At the r2SCAN level, CaMg3O4 (Cmmm) shows a lattice constant a of 6.194 Å, a lattice constant b of 8.747 Å and a lattice constant c of 3.089 Å.

At the rVV10 level, a Sn(Sb) center (next to 6 Te) in Sb4S3SeTe2 (Cm) (1 out of 12) shows a lattice constant a of 7.192 Å, a lattice constant b of 4.111 Å, a lattice constant c of 19.41 Å, a mean distance from the doped site to its 6 nearest neighbours of 3.105 Å and a change in volume per atom of 0.336 %.

At the HSE06 level, As substituting for S (next to 2 Cd and 2 Mg) in Mg2CdZn2S5 (I-4m2) (1 in 25) shows a lattice constant a of 3.953 Å, a lattice constant c of 28.43 Å, a mean distance from the doped site to its 4 nearest neighbours of 2.600 Å and a change in volume per atom of 0.602 %.

At the r2SCAN level, a Zn(Al) center (site 1 of 4) in Al6As5Sb (Pmm2) (1 out of 12) shows a lattice constant a of 4.017 Å, a lattice constant b of 12.23 Å, a lattice constant c of 5.811 Å, a mean distance from the doped site to its 4 nearest neighbours of 2.488 Å and a change in volume per atom of -0.425 %.

At the r2SCAN level, Zr10AlSnSb4 (I422) shows a lattice constant a of 11.19 Å and a lattice constant c of 5.602 Å.

According to r2SCAN, RhPt3Al4 (R3) has a lattice constant a of 6.869 Å and a lattice constant c of 8.417 Å.

At the r2SCAN level, Cl substituting for C (site 1 of 2) in Ti6C3N2 (C2/m) (1 in 9) shows a lattice constant a of 5.290 Å, a lattice constant b of 9.255 Å, a lattice constant c of 5.264 Å, a mean distance from the doped site to its 6 nearest neighbours of 2.369 Å and a change in volume per atom of 2.523 %.

According to r2SCAN, a Zn(Si) center in YCo9Si2 (I41/amd) (1 out of 4) has a lattice constant a of 9.649 Å, a lattice constant c of 6.325 Å, a mean distance from the doped site to its 10 nearest neighbours of 2.462 Å and a change in volume per atom of 0.477 %.

According to r2SCAN, VMo11 (Immm) has a lattice constant a of 4.437 Å, a lattice constant b of 6.271 Å, a lattice constant c of 13.31 Å, a density of 9.921 g/cm³, a mean distance to the nearest neighbour of 2.705 Å and a shortest distance between two atoms of 2.697 Å.

According to r2SCAN+D3(BJ), TiMo2S3Se3 (Cm) has a lattice constant a of 12.58 Å, a lattice constant b of 3.281 Å and a lattice constant c of 9.948 Å.

At the PBEsol level, VFe5Pd2 (I4/mmm) (remark: doubtful) shows a lattice constant a of 3.876 Å, a lattice constant c of 12.98 Å, a density of 9.242 g/cm³, a mean distance to the nearest neighbour of 2.478 Å and a mean distance from V to its 12 nearest neighbours of 2.531 Å.

At the r2SCAN level, InAl3AsSb3 (P1) shows a lattice constant a of 4.346 Å, a lattice constant b of 7.510 Å and a lattice constant c of 7.530 Å.